## K₂CaNpSe₄ in P2/m
r2SCAN+rVV10 results
electrons per atom (filled shells, K 3p): 6.0
band centre from the valence band top (filled shells, K 3p): -13.23 eV
electrons per atom (filled shells, Np 6d): 2.3
electrons per atom (filled shells, Np 5f): 3.9
band centre from the valence band top (filled shells, Np 5f): -0.78 eV
electrons per atom (filled shells, Se 4p): 4.9

## Ac₂Rh in R3̄m
r2SCAN+rVV10 results
electrons per atom (filled shells, Ac 6d): 2.1
band centre from the Fermi level (filled shells, Ac 6d): -1.94 eV
electrons per atom (filled shells, Ac 5f): 0.3
band centre from the Fermi level (filled shells, Ac 5f): -2.08 eV
electrons per atom (filled shells, Rh 4d): 8.3
band centre from the Fermi level (filled shells, Rh 4d): -2.69 eV

## ZnInSb in Pnma
r2SCAN+rVV10 results
electrons per atom (filled shells, Zn 3d): 10
band centre from the Fermi level (filled shells, Zn 3d): -7.65 eV
electrons per atom (filled shells, In 5s): 1.7
band centre from the Fermi level (filled shells, In 5s): -4.32 eV
electrons per atom (filled shells, In 5p): 1.6
electrons per atom (filled shells, Sb 5s): 1.7

## ordered TaGa₁.₅Al₁.₅ in P4̄m2
DFT (r2SCAN) results
electrons per atom (filled shells, Al 3p): 2.1
band centre from the Fermi level (filled shells, Al 3p): -4.48 eV

## LaNiRhSbP in P4/nmm
DFT (r2SCAN) results
electrons per atom (filled shells, P 3p): 3.5
band centre from the Fermi level (filled shells, P 3p): -4.17 eV

## Sr3PtAu2 in Cmmm
DFT (r2SCAN) results
electrons per atom (filled shells, Pt 5d): 9.6
band centre from the Fermi level (filled shells, Pt 5d): -2.65 eV
electrons per atom (filled shells, Au 5d): 9.9
band centre from the Fermi level (filled shells, Au 5d): -4.69 eV

## SrCa₂InO in P4/mmm
r2SCAN+rVV10 results
electrons per atom (filled shells, In 5s): 1.6
band centre from the Fermi level (filled shells, In 5s): -5.10 eV
electrons per atom (filled shells, In 5p): 3.6
band centre from the Fermi level (filled shells, In 5p): -0.87 eV
electrons per atom (filled shells, O 2p): 5.4
band centre from the Fermi level (filled shells, O 2p): -4.33 eV

## C6H4BrCu2N5 in Cc
r2SCAN+rVV10 results
electrons per atom (filled shells, Cu 3d): 9.7
band centre from the valence band top (filled shells, Cu 3d): -1.10 eV
electrons per atom (filled shells, C 2p): 2.4
band centre from the valence band top (filled shells, C 2p): -6.18 eV
electrons per atom (filled shells, N 2p): 3.1
band centre from the valence band top (filled shells, N 2p): -5.86 eV

## ScTiSnN in P6₃mc
DFT (r2SCAN) results
electrons per atom (filled shells, Sc 3d): 1.8
band centre from the Fermi level (filled shells, Sc 3d): -2.89 eV
electrons per atom (filled shells, Ti 3d): 2.7
band centre from the Fermi level (filled shells, Ti 3d): -2.58 eV
electrons per atom (filled shells, Sn 5s): 1.5
band centre from the Fermi level (filled shells, Sn 5s): -7.85 eV

## Ag₄AsSe₃ in Cc
DFT (r2SCAN) results
electrons per atom (filled shells, Ag 4d): 9.8
band centre from the Fermi level (filled shells, Ag 4d): -4.36 eV
electrons per atom (filled shells, As 4s): 1.8
band centre from the Fermi level (filled shells, As 4s): -10.80 eV
electrons per atom (filled shells, As 4p): 3.1
band centre from the Fermi level (filled shells, As 4p): -3.76 eV

## Ra₂PtThO₆ in Fm3̄m
DFT (r2SCAN) results
electrons per atom (filled shells, O 2p): 5.0
band centre from the valence band top (filled shells, O 2p): -2.64 eV

## Ba3Mg2Au4Ga2 in P-3m1
DFT (r2SCAN) results
electrons per atom (filled shells, Ba 5p): 6.0
band centre from the Fermi level (filled shells, Ba 5p): -13.86 eV
electrons per atom (filled shells, Au 5d): 9.8
band centre from the Fermi level (filled shells, Au 5d): -4.83 eV
electrons per atom (filled shells, Ga 4s): 1.6
band centre from the Fermi level (filled shells, Ga 4s): -6.06 eV

## MgIn₄Sn₃ in Immm
DFT (r2SCAN) results
electrons per atom (filled shells, In 5s): 1.3
band centre from the Fermi level (filled shells, In 5s): -4.77 eV
electrons per atom (filled shells, In 5p): 1.9
band centre from the Fermi level (filled shells, In 5p): -3.64 eV
electrons per atom (filled shells, Sn 5s): 1.7
band centre from the Fermi level (filled shells, Sn 5s): -6.63 eV

## YMoRu in Imma
DFT (r2SCAN) results
electrons per atom (filled shells, Y 4d): 2.1
band centre from the Fermi level (filled shells, Y 4d): -1.87 eV
electrons per atom (filled shells, Mo 4d): 5.2
band centre from the Fermi level (filled shells, Mo 4d): -2.22 eV
electrons per atom (filled shells, Ru 4d): 7.3
band centre from the Fermi level (filled shells, Ru 4d): -2.27 eV

## YMn₂O₅ in Pbam
r2SCAN+U results
electrons per atom (filled shells, Y 4d): 1.1
band centre from the valence band top (filled shells, Y 4d): -3.60 eV
electrons per atom (filled shells, Mn 3d): 4.8
band centre from the valence band top (filled shells, Mn 3d): -3.83 eV
electrons per atom (filled shells, O 2p): 5.0
band centre from the valence band top (filled shells, O 2p): -3.18 eV

## La₂Pd₃AgGa₄ in P4̄m2
DFT (r2SCAN) results
electrons per atom (filled shells, Ag 4d): 9.7
band centre from the Fermi level (filled shells, Ag 4d): -5.35 eV
electrons per atom (filled shells, Ga 4s): 1.2
band centre from the Fermi level (filled shells, Ga 4s): -6.46 eV
electrons per atom (filled shells, Ga 4p): 2.1
band centre from the Fermi level (filled shells, Ga 4p): -2.52 eV

## YRh₃Ga₂ in P6/mmm
DFT (r2SCAN) results
electrons per atom (filled shells, Y 4d): 1.8
band centre from the Fermi level (filled shells, Y 4d): -2.37 eV
electrons per atom (filled shells, Rh 4d): 8.4
band centre from the Fermi level (filled shells, Rh 4d): -2.38 eV
electrons per atom (filled shells, Ga 4s): 1.1
band centre from the Fermi level (filled shells, Ga 4s): -7.10 eV

## Nb₁₂MoIn₃ in Pmmm
DFT (r2SCAN) results
electrons per atom (filled shells, In 5p): 2.3
band centre from the Fermi level (filled shells, In 5p): -2.55 eV

## La₂PS in R3̄m
r2SCAN+rVV10 results
electrons per atom (filled shells, La 5d): 2.0
electrons per atom (filled shells, La 4f): 0.2
band centre from the Fermi level (filled shells, La 4f): -2.47 eV
electrons per atom (filled shells, P 3p): 3.8
band centre from the Fermi level (filled shells, P 3p): -2.58 eV
electrons per atom (filled shells, S 3p): 4.6

## Ba₃PtIn₃ in C2/m
DFT (r2SCAN) results
electrons per atom (filled shells, In 5p): 2.6
band centre from the Fermi level (filled shells, In 5p): -1.62 eV

## AgMgPO₄ in I4̄
DFT (r2SCAN) results
electrons per atom (filled shells, Ag 4d): 9.9
band centre from the valence band top (filled shells, Ag 4d): -1.17 eV
electrons per atom (filled shells, P 3p): 1.1
band centre from the valence band top (filled shells, P 3p): -5.84 eV
electrons per atom (filled shells, O 2p): 5.2
band centre from the valence band top (filled shells, O 2p): -3.62 eV

## K₂U₂TiTe₆ in C2/m
r2SCAN+rVV10 results
electrons per atom (filled shells, K 3p): 6.0
band centre from the Fermi level (filled shells, K 3p): -14.74 eV
electrons per atom (filled shells, U 6d): 2.3
electrons per atom (filled shells, U 5f): 3.0
band centre from the Fermi level (filled shells, U 5f): -0.78 eV
electrons per atom (filled shells, Ti 3d): 2.7

## Sr₂HfNbO₆ in C2/m
DFT (r2SCAN) results
electrons per atom (filled shells, Hf 5d): 1.9
band centre from the Fermi level (filled shells, Hf 5d): -6.64 eV
electrons per atom (filled shells, Nb 4d): 2.8
band centre from the Fermi level (filled shells, Nb 4d): -5.94 eV
electrons per atom (filled shells, O 2p): 5.0
band centre from the Fermi level (filled shells, O 2p): -5.96 eV

## C₈H₁₈Cl₆N₁₀P₆ in P1̄
r2SCAN+rVV10 results
electrons per atom (filled shells, C 2p): 3.0
band centre from the valence band top (filled shells, C 2p): -4.78 eV
electrons per atom (filled shells, H 1s): 0.7
band centre from the valence band top (filled shells, H 1s): -4.88 eV
electrons per atom (filled shells, P 3p): 1.5
band centre from the valence band top (filled shells, P 3p): -6.51 eV